DFT results

Compound	Symmetry	Functional	n-type Fermi surface complexity factor N$_v$*K* from HSE06	Smallest principal electron effective mass (HSE06) [m0]	HSE06 conduction-band effective mass in the heavy-mass direction [m0]	Smallest HSE06 direct gap between the first and second conduction bands near the band edge [eV]	Assured electron complexity factor (HSE06)	Assured electron density-of-states effective mass (HSE06) [m0]
ordered Mg$_{0.2}$Zn$_{0.8}$Se	#156	HSE06	1	0.15	0.16	0.26	1	0.15